Compound & Space group & Method & Density of states within about 0.2 eV of the Fermi level [states/eV per atom] & Mean Fermi velocity [10⁵ m/s] \\
\hline
VZrCN & #160 & r2SCAN meta-GGA & 0.440 & 4.073 \\